Calculated properties

Within scalar-relativistic MP2, an isolated system of one neutral yttrium atom and one neutral palladium atom (lowest state identified, atoms colliding head-on, vs. initial relative kinetic energy) (remark: not checked against measurements) is found to have a minimum interatomic separation R_min in a collision at 1000 eV of 0.676 angstrom and a minimum interatomic separation R_min in a collision at 3000 eV of 0.4783 angstrom.

Butanethiol adsorbed on bare Rh(111) slab (0.99 nm² supercell) was studied in rev-vdW-DF2//r2SCAN+rVV10 (remark: this method missed its lab check on desorption; its electronic state is in doubt; r2SCAN+rVV10's magnetism here may be an artefact), where its adsorption energy for molecular (undissociated) adsorption, negative if favourable equals -1.65 eV.

Within HSE06, interstitial N in wurtzite AlN (space group P63mc) (charge +1, spin 1, about Cs symmetry, nucleus: Al with 4 N at 1.90 to 1.91 Å, 2.77 Å from the atom with the most spin) (remark: the isotropic part lacks core polarization) is found to have a ²⁷Al principal hyperfine constant A_ii (smallest in magnitude) of -1.20 MHz, an aluminum-27 A-tensor principal value ranked second by magnitude of -2.81 MHz and an aluminum-27 A-tensor principal value with the largest magnitude of -2.86 MHz.

Within r²SCAN, an O atom (bonded to 1 In and 2 Zn; 2.92 Å from the defect) at an O vacancy (charge 0; the missing O was bonded to 2 Ga and 1 Zn; nearest metals Zn at 1.3 Å, Ga at 1.6 Å, Ga at 1.7 Å, Ga at 3.5 Å and In at 3.8 Å) in amorphous InGaZnO4 of low density (4.75 g/cm³) (remark: such values missed their lab check; a learned potential made the glass) is found to have an electric quadrupole coupling constant C_Q of the O-17 nucleus of 4.83 MHz and a η_Q of 0.12.